Simulation summary

crystal, functional, remark, "E_sub (Zr replacing Ru, solid Zr and Ru as references) [eV]"
single zirconium solute atom on a substitutional site 4.4 Å below the (10-11) surface of ruthenium, RPBE on rescaled rev-vdW-DF2 geometries, the same calculation in rev-vdW-DF2 missed its lab check on pure metals, -0.40